| compound | system | method | remark | energy relative to AbCaB CbAcB stacking [meV per unit cell] | interlayer spacing between the facing atomic planes [Å] |
|---|---|---|---|---|---|
| antiparallel bilayer of Bi2Te3 midway between AbCaB CbAcB and AbCaB AcBaC stacking | sites labeled bottom to top, uppercase for anions and lowercase for cations | DFT (LDA) | not checked against measurements | 43.90 | 2.907 |